evGW0@r²SCAN predicts that SnGe₂Br₆ (C2/m) has a computed E_gap of 3.2 eV. HSE predicts that ZnMoNb₂ (P4/mmm) (under uniaxial strain of -0.75% in the [110] direction) has a computed E_gap of 0.0 eV.